DFT results

With DFT-PBEsol, we obtain for CsLuS2 in P63/mmc (+1.5% biaxial strain in the (0001) plane) an energy relative to the unstrained cell of 3.317 meV/atom and a mean in-plane stress, positive in tension of 1.396 GPa.
With DFT-PBEsol, we obtain for ordered Cd₀.₈Zn₀.₂O in R3̄m (under biaxial strain of +1.6% in the (0001) plane) an energy relative to the unstrained cell of 3.844 meV/atom and a mean in-plane stress, positive in tension of 3.218 GPa.
With PET-OMat-S (machine-learned potential), we obtain for ordered In₀.₁Ga₀.₁Al₀.₈As in Cm (under biaxial strain of +2% in the (100) plane) an energy relative to the unstrained cell of 8.126 meV/atom and a mean in-plane stress, positive in tension of 2.648 GPa.
Calculations on sodium hexafluoroantimonate (NaSbF₆) in Fm3̄m (+1.6% strain along the [110] axis, no transverse cell relaxation) with DFT-PBEsol yield an energy relative to the unstrained cell of 0.313 meV/atom and a uniaxial stress, positive in tension of 0.465 GPa.
With PET-MAD-S 1.6+D3(BJ) (machine-learned potential), we obtain for ordered Hf₀.₅Ti₀.₅O₂ in Pmn2₁ ([001]–[010] shear strain: +3.38%) an energy relative to the unstrained cell of 0.741 meV/atom and a shear stress of 0.424 GPa.
With optB88-vdW, we obtain for ZrTiS2Se2 in P3m1 (-2% biaxial strain in the (0001) plane) an energy relative to the unstrained cell of 7.417 meV/atom and a mean in-plane stress, positive in tension of -2.665 GPa.
With PET-MAD-S 1.6 (machine-learned potential), we obtain for GaIn5N6 in P3m1 (+3% biaxial strain in the (11-20) plane, other dimensions held) an energy relative to the unstrained cell of 26.11 meV/atom and a mean in-plane stress, positive in tension of 8.812 GPa.
With MACE-MPA-0 (machine-learned potential), we obtain for cesium hexafluoroniobate (CsNbF₆) in R3̄ (-1.5% strain along the [0001] axis, no transverse cell relaxation) (remark: doubtful) an energy relative to the unstrained cell of 0.474 meV/atom and a uniaxial stress, positive in tension of -0.481 GPa.
Calculations on 4H-ZnS in P63mc (-0.8% biaxial strain in the (0001) plane) with PET-MAD-S 1.6 (machine-learned potential) yield an energy relative to the unstrained cell of 1.207 meV/atom and a mean in-plane stress, positive in tension of -1.246 GPa.
Calculations on lithium iron(III) pyrophosphate (LiFeP₂O₇) in P2₁ (uniaxial [001] strain of -3%) with SevenNet-l3i5 (machine-learned potential) (remark: not the ground state) yield an energy relative to the unstrained cell of 3.156 meV/atom and a uniaxial stress, positive in tension of -2.648 GPa.
Calculations on Sn3GeSi2N8 in Pm (+0.75% biaxial strain in the (001) plane) with SevenNet-0 (machine-learned potential) yield an energy relative to the unstrained cell of 0.816 meV/atom and a mean in-plane stress, positive in tension of 1.249 GPa.
Calculations on Sr₂ZrSnO₆ in I4/m (under biaxial strain of -0.75% in the (001) plane) with DFT-PBEsol yield an energy relative to the unstrained cell of 1.529 meV/atom and a mean in-plane stress, positive in tension of -2.186 GPa.
Calculations on a free-standing 2D crystal of tin selenide (SnSe) (ε_biax = +1.5% in plane) with DFT (LDA) yield an energy relative to the unstrained cell of 4.112 meV/atom and a mean in-plane stress, positive in tension of 0.940 N/m.
Calculations on ordered Hf₀.₅Ti₀.₅VO₄ in Cmm2 (uniaxial [100] strain of -2.4%) with MACE-MPA-0 (machine-learned potential) yield an energy relative to the unstrained cell of 5.737 meV/atom and a uniaxial stress, positive in tension of -7.175 GPa.
With DFT-PBEsol, we obtain for SiGe5N8 in Pm (-1.5% biaxial strain in the (001) plane) an energy relative to the unstrained cell of 6.468 meV/atom and a mean in-plane stress, positive in tension of -5.669 GPa.
With DFT (LDA), we obtain for ordered Mg₀.₅Zn₀.₅Se in P6₃mc (under biaxial strain of +2.4% in the (0001) plane) an energy relative to the unstrained cell of 8.239 meV/atom and a mean in-plane stress, positive in tension of 2.354 GPa.
With DFT-r2SCAN, we obtain for Sn4Ge4SeTe7 in Cm (-2.25% biaxial strain in the (100) plane, other dimensions held) an energy relative to the unstrained cell of 9.831 meV/atom and a mean in-plane stress, positive in tension of -2.330 GPa.
With PET-OMat-S (machine-learned potential), we obtain for CoZnO2 in P3m1 (-3% biaxial strain in the (0001) plane) (remark: not the ground state) an energy relative to the unstrained cell of 13.96 meV/atom and a mean in-plane stress, positive in tension of -5.989 GPa.
With DFT-PBEsol, we obtain for enargite-type copper selenophosphate (under biaxial strain of -1% in the (100) plane) an energy relative to the unstrained cell of 1.678 meV/atom and a mean in-plane stress, positive in tension of -1.292 GPa.
Calculations on Ge2HfN4 in Cc (+1.5% biaxial strain in the (100) plane, other dimensions held) with SevenNet-0 (machine-learned potential) yield an energy relative to the unstrained cell of 5.554 meV/atom and a mean in-plane stress, positive in tension of 4.709 GPa.
With PET-OMat-S (machine-learned potential), we obtain for Hf3TiN4 in C2/m (-0.75% biaxial strain in the (010) plane) an energy relative to the unstrained cell of 1.902 meV/atom and a mean in-plane stress, positive in tension of -3.654 GPa.
Calculations on Heusler TiFe2Sn in Fm-3m (+1.12% shear strain between [001] and [110]) with PET-OMat-S+D3(BJ) (machine-learned potential) yield an energy relative to the unstrained cell of 0.618 meV/atom and a shear stress of 1.340 GPa.
With SCAN, we obtain for ordered In₀.₅Ga₀.₅As₀.₅Sb₀.₅ in Pmm2 (under biaxial strain of +0.75% in the (010) plane) an energy relative to the unstrained cell of 0.977 meV/atom and a mean in-plane stress, positive in tension of 0.808 GPa.
With PET-OMAD-S (machine-learned potential), we obtain for ZrSi₂O₆ in C2 (uniaxial [100] strain of -2%) an energy relative to the unstrained cell of 1.049 meV/atom and a uniaxial stress, positive in tension of -1.097 GPa.